Computed values

Within r2SCAN+rVV10, (C4H10N2)(C6H6O2) [P-1] is found to have a VB1–VB2 splitting of 0.60 eV. LiTlZrBr6 [P-31c] was studied in r2SCAN+rVV10, where its VB1–VB2 splitting equals 0.50 eV.